compound	symmetry	system	theory	remark	result
ordered Mg0.75Cd0.25Te	P-43m, cubic	interstitial As atom, an ordered alloy	r2SCAN+rVV10 with HSE06 band edges	a lower state may be missing	lowest stable charge -1 e
gallium arsenide (GaAs)	-	complex formed by an As-on-Ga antisite and a Be atom occupying a Ga lattice site, charge 0, Cs symmetry	DFT (r2SCAN)	-	mean distance from Be to 4 As neighbours (for the defect's Be, 64-site cell, one k-point) 2.284 Å; net spin moment 1 μB
rock-salt TaC	Fm-3m	Pd on Ta's site	DFT (r2SCAN)	not checked against measurements	isotropic principal value of the elastic dipole (positive if it expands the crystal) 3.3 eV
ferroelectric orthorhombic HfO2	-	complex formed by a Sr atom occupying a Hf lattice site and a Ta atom occupying a Hf lattice site, charge -2, spin 1/2, about C1 symmetry, nucleus: Hf with 7 O at 2.04 to 2.26 Å, 3.46 Å from the atom with the most spin	DD-PBE0 on HSE06 geometries	hardly checked against measurements for such a metal; the electron may be partly the host's own; the isotropic part lacks core polarization	isotropic ¹⁷⁷Hf hyperfine coupling a 10.4 MHz; axial ¹⁷⁷Hf hyperfine coupling b (A∥ = a + 2b) 0.36 MHz
4H-SiC	-	complex formed by a B atom occupying a Si lattice site and a Ga atom occupying a Si lattice site, in its lowest form at each charge	DD-r2SCAN	the pair may not be bound; not checked against measurements	relaxation volume (charge -2, Fermi level at the valence band top) -1.3 Å³; relaxation volume (charge -2, Fermi level at the conduction band bottom) -2.3 Å³; slope of the formation energy with tensile biaxial strain in the (001) plane (charge -2, Fermi level at the valence band top) 102 meV/%; slope of the formation energy with tensile strain under uniaxial stress along [100] (charge -2, Fermi level at the valence band top, minimum over orientations) 35 meV/%; slope of the formation energy with tensile strain under uniaxial stress along [100] (charge -2, Fermi level at the valence band top, maximum over orientations) 46 meV/%
α-cristobalite SiO2(101) with 4.9 single silanols per nm²	-	band of the O-H stretch of hydrogen-bonded OH2 bonded to Mg (one mode per cell) at the reacting site before the step Mg-O-H* + Hf(NMe2)4 → Mg-O-Hf(NMe2)3* + HNMe2 (earlier: MgCp2 binds at O-H and loses Cp as CpH, then H2O replaces the grafted group's Cp with OH, releasing CpH), 1.6 nm² cell	r2SCAN+rVV10	not checked against measurements; other bonds also changed, which the equation doesn't show	infrared intensity (per cell, field normal to the surface) 200 km/mol
HfZrO4	Pc	Mg on Hf's site next to W on Hf's site, polar orthorhombic phase, Hf and Zr in alternate (001) planes, charge -2, spin 1, about C1 symmetry, nucleus: O with 1 W at 2.02 Å and 2 Zr at 2.06 to 2.16 Å, 2.02 Å from the atom with the most spin	hybrid DFT (HSE06)	-	principal ¹⁷O hyperfine value (smallest in size) 0.91 MHz; principal ¹⁷O hyperfine value (middle in size) -4.55 MHz; principal ¹⁷O hyperfine value (largest in size) 6.74 MHz; core-polarization part of the isotropic ¹⁷O hyperfine coupling 1.93 MHz
monoclinic ZrO2	P21/c	Os on Zr's site, charge 0, spin 1, about C1 symmetry, nucleus: Zr with 7 O at 2.06 to 2.33 Å, 3.36 Å from the atom with the most spin	r2SCAN on HSE06 geometries	-	net spin on the atom (in its Voronoi cell) 0.002 electrons